First-principles data

r2SCAN+rVV10 gives the reaction O-H* + BCl3 → O-BCl2* + HCl (first ligand exchange) on hydroxylated m-HfO$_{2}$(-111) surface with 2.3 nm⁻² terminal and 2.3 nm⁻² bridging OH (in-plane supercell area of 1.31 nm²) a zero-point correction to the reaction energy (from the separated reactants to the separated products) of -0.10 eV.

r2SCAN+rVV10 predicts that the etch step Br2(g) → Br (on 1 O) + Br (on 3 Y) (Br2 breaking its Br-Br bond) on pristine (111) facet of bixbyite-phase Y$_{2}$O$_{3}$ (simulation cell of 1.94 nm²) has a zero-point correction to the reaction energy (from the separated reactants to the product) of 0.02 eV.

r2SCAN+rVV10 predicts that the etch step (*Ge)2GeH2 → the surface without it + GeH2(g) (GeH2 leaving; once the site has reacted with 1 H2) on (2×1)-reconstructed Si$_{0.5}$Ge$_{0.5}$(100) surface with each dimer atom terminated by one hydrogen atom (simulation cell of 1.22 nm²) (remark: one random arrangement of the alloy) has a zero-point correction to the reaction energy (to the separated products) of -0.17 eV.

r2SCAN+rVV10 predicts that the reaction NH2* + H2O → OH* + NH3 (surface group's replacement) on amorphous Si2N2O with 1.7 NH2, 3.4 OH and 3.4 NH per nm² (in-plane supercell area of 1.18 nm²) (remark: its edge-sharing tetrahedra may be unusually reactive; one patch of a glass that a learned potential made) has a zero-point correction to the reaction energy (from the separated reactants to the separated products) of 0.04 eV.

r2SCAN+rVV10 predicts that the reaction SnCl4(g) → SnCl3* + Cl* (dissociative adsorption; SnCl3 goes to the Sn atom and Cl to the Ge atom) at neighbouring atoms of two dimers in one row (bare Ge and bare Sn) on otherwise hydrogen-terminated Ge(001) 2x1 surface (A = 2.56 nm² per surface cell) has a zero-point correction to the reaction energy (from the separated reactants to the product) of 0.03 eV.